Calculated properties

At the RPBE//r2SCAN+rVV10 level, the etch step (*NH)Si(CH3)3 + HCl(g) → *NH2 + SiCl(CH3)3(g) (HCl breaking the last Si-N back bond) on OH-terminated SiO₂(101) (α-cristobalite, single silanols, 4.9 OH nm⁻²) (1.63 nm² supercell) (remark: r2SCAN+rVV10 missed its lab check on barriers; a higher saddle may lie on the way; the saddle covers only a later part of the step; the saddle covers only part of the step) shows a reverse activation barrier with respect to the adsorbed final state of 1.26 eV.

At the r2SCAN+rVV10 level, the etch step (*Ge)GeH3 + *Ge-H → *Ge + *Ge + GeH4(g) (GeH4 leaving, with a neighbour's H; once the site has reacted with 2 H2) on Si0.5Ge0.5(100)-(2×1), with one H on each dimer atom (1.22 nm² cell) (remark: this method missed its lab check on barriers; may include the relief of strain in an etched pit; one random arrangement of the alloy) shows a reverse activation barrier with respect to the adsorbed final state of 0.52 eV.